When gaseous La(iPrCp)2 (name: bis(isopropylcyclopentadienyl)lanthanum) is calculated with PBE0-D3(BJ)//ωB97X-D3(BJ) (remark: not checked against measurements; a ground state's spin is unsure), the adiabatic electron affinity is 0.45 eV and the anion vertical detachment energy is 0.45 eV.